Simulation summary

Calculations on a cadmium vacancy in tetragonal As4 Cd1 Mg1 Sn2 [I-4] with HSE06 (remark: further charges may be stable) yield a (+2/+1) defect level above the top of the valence band of 0.27 eV, a (+2/+1) defect level below the bottom of the conduction band of 0.57 eV, a (+1/0) defect level above the top of the valence band of 0.32 eV, a (+1/0) defect level below the bottom of the conduction band of 0.52 eV, a (0/−2) defect level above the top of the valence band of 0.35 eV and a (0/−2) defect level below the bottom of the conduction band of 0.50 eV.